an O vacancy near the HfO2/SiO2/Si0.75Ge0.25(001) interface (Si0.75Ge0.25 strained to Si) (2.6 Å into the amorphous SiO2 from interface 1, the upper (001) face of Si0.75Ge0.25 against SiO2, total charge 0, reaction: among the atoms of Si-Si + a free H atom, a step that breaks Si-H and forms Si-Si and Si-H) was studied in r2SCAN+rVV10 (remark: one path at one site in one model; not checked against measurements), where its energy of the final state relative to the neutral site alone and a free H atom equals -2.82 eV.